At the r²SCAN level, YZrRh2 (space group P4/mmm) shows an avg. Bader vol. (Y) of 14.9 Å³, an avg. Bader vol. (Zr) of 13.2 Å³ and an avg. Bader vol. (Rh) of 23.8 Å³.
According to r²SCAN, Cs2RuTe3O12 (space group R-3m) has an average spin moment ms per Ru site including the moments it induces of 2 μ_B.
At the r2SCAN+rVV10 level, Cs5BaTaP4 (space group Cc) shows a Ta–P nearest-neighbor distance of 2.40 Å, a Ba–P nearest-neighbor distance of 3.24 Å and a Cs–P nearest-neighbor distance of 3.41 Å.
According to r²SCAN, SrMgPt2Ga (space group I-4m2) has a hyperbolic window width of 0.00 eV and a mean imaginary dielectric constant ε₂ due to interband transitions at wavelengths of 800 to 2500 nm of 28.
At the r²SCAN level, K2VO2(PO4) (space group P2_1/c) shows a 46 component of the elastic stiffness tensor in Voigt notation of -2.9 GPa.
According to r2SCAN+rVV10, SrMg2Bi2 (space group P-3m1) has a calculated minimum vertical band gap in the presence of SOC of 0.56 eV.
At the r²SCAN level, Y2Rh5CuB2 (space group P4/mbm) shows an optical dielectric constant (real part, 633 nm) of -1.9 and an optical dielectric constant (imaginary part, 633 nm) of 22.
At the r²SCAN level, Y12Ru6Bi (space group Im-3) shows an electric field gradient (EFG) Vzz at bismuth nuclei of 0.00 ×10²¹ V/m².